DFT results

Calculations on the (10$\bar{1}$0) surface plane of Nb$_2$RuAl$_3$ (space group P6$_3$/mmc) (13.4 Å slab) with optB88-vdW yield an average DOS within approximately ±0.2 eV of the Fermi level of 0.673 states/eV per atom.

Calculations on Ti$_3$InS$_6$ (space group R$\bar{3}$) with rev-vdW-DF2 yield an average DOS within approximately ±0.2 eV of the Fermi level of 0.425 states/eV per atom.

Calculations on Zn-site Ag (4-fold site) in La$_2$ScZn$_3$Ga$_4$ (space group C222) (1 of 9 replaced) with DFT-PBEsol yield a substitution energy E$_{sub}$ of 0.10 eV.

Calculations on Nb2Te3 (space group P21/m) with HSE12s yield an average DOS within approximately ±0.4 eV of the Fermi level of 0.379 states/eV per atom.

With DFT (LDA), we obtain for Ti substituting for Zr (site 2 of 2) in CaSc2Zr3N6 (space group P-1) (1 in 9) an average DOS within approximately ±0.4 eV of the Fermi level of 0.216 states/eV per atom.

Calculations on Sn substituting for Al in CoGa4Al (space group I4/mcm) (1 in 4) with DFT (r2SCAN) yield a substitution energy E$_{sub}$ of 0.97 eV.

Calculations on SrMg$_2$H$_6$ (space group P$\bar{3}$1m) with PET-OMat-S+D3(BJ) (machine-learned potential) yield a bulk modulus B$_0$ of 38 GPa.

With DFT (LDA), we obtain for HgSbP (space group P3m1) an average DOS within approximately ±0.4 eV of the Fermi level of 0.314 states/eV per atom.

With DFT-PBEsol, we obtain for a (110)-oriented film of ordered CoGa$_{0.5}$Al$_{0.5}$ (~8 Å thick, outermost Al replaced by In) (remark: doubtful) an average DOS within approximately ±0.2 eV of the Fermi level of 0.856 states/eV per atom.

Calculations on Cr-site W in CrMnRh$_4$Al$_2$ (space group P4/mmm) (1 of 4 replaced) with N12 yield an average DOS within approximately ±0.4 eV of the Fermi level of 0.563 states/eV per atom, a spin polarization near the Fermi level of 52.93 %, a net magnetic moment of the simulation cell (spin only) of 27.52 μ_B and a maximum local spin moment of 3.551 μ_B.

Calculations on a neutral Ni monovacancy in HfNiP (space group Pnma) (24-atom supercell) with r²SCAN+rVV10 yield an average DOS within approximately ±0.4 eV of the Fermi level of 0.442 states/eV per atom.

Calculations on a (110)-oriented film of Ca$_5$PdAu$_4$ (~8 Å thick, outermost Au replaced by Li) with DFT (r2SCAN) yield a workfunction of 3.23 eV.

With hybrid DFT (HSE06), we obtain for neutral interstitial O in SrNiCuSi (space group P$\bar{6}$m2) (32-atom supercell) an average DOS within approximately ±0.4 eV of the Fermi level of 0.337 states/eV per atom.

Calculations on MnNiSe$_2$O$_8$ (space group P$\bar{3}$m1) with DFT (r2SCAN) (remark: not the ground state) yield a cell parameter a of 5.353 angstrom and a unit cell dimension c of 6.162 angstrom.

Calculations on the (100) face of RbLi2F3 (space group I4/mmm) (3.9 Å slab) with HISS yield a theoretical band-gap energy of 8.43 eV.

Calculations on Ti-site Ru in 1T-titanium disulfide (1 of 9 replaced) with DFT (LDA) (remark: doubtful: the moment doesn't fit the electron count, so bands are partly filled on this k-mesh) yield a net magnetic moment of the simulation cell (spin only) of 0.903 μ_B and a maximum local spin moment of 0.396 μ_B.

Calculations on a (101)-oriented film of Ti$_2$Pd (thickness ≈ 12 Å) with WC yield a workfunction of 2.79 eV.

Calculations on a neutral Sc monovacancy in Mg$_2$ScSbO$_6$ (space group R3) (40-atom supercell) with DD-RSH-CAM yield a theoretical gap between the highest occupied and lowest unoccupied levels of 4.356 eV, a net magnetic moment of the simulation cell (spin only) of 3 μ_B and a maximum local spin moment of 0.822 μ_B.

With DFT (r2SCAN), we obtain for Zn substituting for Cu (site 1 of 2) in Cu3BiSe4 (space group Pmn21) (1 in 12) an average DOS within approximately ±0.4 eV of the Fermi level of 0.600 states/eV per atom.

Calculations on a neutral Y monovacancy in YAlSi (space group P31m) (54-atom host supercell, chemical potentials taken from the elemental phases) with PET-OMAD-S (machine-learned potential) yield a ΔE$_f$ of 2.84 eV.

Calculations on Ge-site Si (site 3 of 3) in ordered Sn$_{0.5}$Ge$_{0.5}$ (space group P$\bar{6}$m2) (4.17% Si substitution) with Hartree-Fock (remark: doubtful) yield a theoretical largest E$_g$ near the Fermi energy of 4.762 eV and a theoretical gap between the highest occupied and lowest unoccupied levels of 4.762 eV.

With DFT (r2SCAN), we obtain for BaGa$_3$Al (space group I4mm) a volume per atom of 22.7 Å^3/atom.

With r²SCAN+rVV10, we obtain for Ni-site Pd (next to 6 Al and 6 Ni) in Ni$_5$Al$_3$ (space group Cmmm) (1 of 20 replaced) an average DOS within approximately ±0.4 eV of the Fermi level of 0.430 states/eV per atom.

Calculations on the (10$\bar{1}$0) surface plane of CaPb$_2$Te$_3$ (space group P$\bar{3}$m1) (11.8 Å slab) with DFT (r2SCAN) yield an electron affinity (EA) of 3.92 eV.